First-principles data

* KAgRbIrH6 (space group F-43m, cubic): DFT-HSE06 theoretical Eg (direct) 3.903 eV
* Rb2Cd2F4BrCl (space group I4mm, tetragonal), external pressure of 2 GPa: DFT-PBEsol static dielectric constant κ 6.8
* Co-Au-Cu-Sn compound CoAu2CuSn2 (space group Immm, orthorhombic): DFT-r2SCAN (remark: not the ground state) DOS within ~0.2 eV of EF 0.508 states/eV per atom, near-EF spin polarization -38.34 %, largest local magnetic moment (spin contribution) 1.662 μ_B
* DyPtBi (space group F-43m): MS0 theoretical bandgap energy 0.00 eV
* ScNi2Pb (space group Fm-3m): DFT-PBEsol stiffness matrix element C44 65.28 GPa, Hill-averaged Poisson ratio 0.346, vL (polycrystal) 4.368 km/s, aggregate shear-wave velocity VS 2.121 km/s, Debye temperature ΘD from the average sound velocity 285.2 K
* Ti2CO (space group R3m, rhombohedral): DFT-r2SCAN lowest Γ-point phonon frequency excluding acoustic modes (imaginary reported as negative) 232.1 1/cm
* Ti4GaC2Se (space group P-6m2): DFT-PBEsol DOS within ~0.2 eV of EF 0.265 states/eV per atom, G_Hill 124.3 GPa, VRH-averaged elastic modulus E 296.0 GPa, stiffness matrix element C11 328.3 GPa, stiffness matrix element C12 74.56 GPa, stiffness matrix element C13 82.67 GPa
* lanthanum yttrium silicide (LaY2Si6) (space group R-3m, rhombohedral): DFT (LDA) volume per atom 19.0 Å^3/atom